First-principles data

compound  space group  case  functional  result
Li4FeP2  Immm, No. 71  -  DFT (PBEsol)  wavenumber of the lowest-lying optical phonon at the Brillouin zone centre (negative if imaginary) 108.6 1/cm
Ba6Ni5O15  R32, No. 155  biaxially strained by +1% in the (10-10) plane  AK13  net spin moment 0.1 Bohr magnetons per atom
Ga2STe2  C2/m, No. 12  [001]–[010] shear strain: +3.6%  DFT-LDA  CBM effective mass 0.28 mₑ
Ti3Mo5  Imm2, No. 44  -  r2SCAN meta-GGA  crystallographic density D_x 8.193 g/cm³; mean NN distance 2.666 angstrom; unit-cell edge length a 3.157 angstrom; b-axis lattice constant 4.504 angstrom; c-axis length 17.77 angstrom; average Ti-site bond length (14 nearest neighbors) 2.925 angstrom